Sc3Ru2Pt (P4/mmm) | DFT (PBEsol) | density of electronic states g(E) within roughly 0.2 eV on either side of the Fermi level 0.428 states/eV per atom | Hill shear modulus 62.71 GPa | Young's modulus (Voigt–Reuss–Hill average) 166.1 GPa | elastic tensor component C11 248.4 GPa | elastic tensor component C12 115.3 GPa | elastic tensor component C13 107.4 GPa
ScZrRuFe (F-43m), Ta substituting for Zr, 1 in 8 | DFT (PBEsol) (remark: doubtful) | density of electronic states g(E) within roughly 0.4 eV on either side of the Fermi level 0.818 states/eV per atom